Calculated properties

Compound, Method, Remark, Result
Au(100)/KAs(001), r2SCAN+rVV10, -, d_min (film–substrate) 2.60 angstrom; interfacial dipole energy 4.03 eV
Tm in contact with AlGaAs2(001), r2SCAN with HSE06 band edges, this method failed a lab check: a barrier's change between two contacts on one III–V crystal; this method failed a lab check: a barrier's change between two nitrides or other such compounds on Si or Ge; 4f levels left out, n-type Schottky barrier 0.364 eV; p-type Schottky barrier 1.38 eV